DFT results

- Co3AgAl4 (P3m1): r2SCAN+rVV10 density of states within about 0.2 eV of the Fermi energy 0.473 states/eV per atom, electron spin polarization in an energy window around EF -35.73 %, G_Hill 44.18 GPa, Young's modulus (Voigt–Reuss–Hill average) 118.9 GPa, elastic tensor component C11 188.7 GPa, elastic tensor component C12 123.7 GPa
- Ta2NbN3 (P-6), +1.5% biaxial strain in the (0001) plane: LAK density of states within about 0.2 eV of the Fermi energy 0.090 states/eV per atom
- CsCl-type ScZn: DFT (r2SCAN) density of states within about 0.2 eV of the Fermi energy 0.768 states/eV per atom, mean Fermi velocity ⟨vF⟩ 4.183 10⁵ m/s
- Y2Fe2In (Cmmm), +1.6% biaxial strain in the (010) plane: DFT (LDA) density of states within about 0.2 eV of the Fermi energy 0.961 states/eV per atom
- Ir2NiCuAl4 (Amm2): vdW-DF3-opt1 density of states within about 0.2 eV of the Fermi energy 0.316 states/eV per atom
- ScPtCo2 (P4/mmm): DFT (r2SCAN) density of states within about 0.2 eV of the Fermi energy 0.464 states/eV per atom, mean Fermi velocity ⟨vF⟩ 3.610 10⁵ m/s, electron spin polarization in an energy window around EF -73.64 %, G_Hill 68.25 GPa, Young's modulus (Voigt–Reuss–Hill average) 178.7 GPa, elastic tensor component C11 231.3 GPa
- Zr2TiWSi4 (Pm), +0.75% biaxial strain in the (001) plane: DFT (r2SCAN) density of states within about 0.2 eV of the Fermi energy 0.485 states/eV per atom, total energy per atom referenced to zero strain 1.607 meV/atom, average in-plane stress (tensile positive) 2.180 GPa
- NiAs-type MoN: DFT (r2SCAN) density of states within about 0.2 eV of the Fermi energy 0.452 states/eV per atom, mean Fermi velocity ⟨vF⟩ 7.190 10⁵ m/s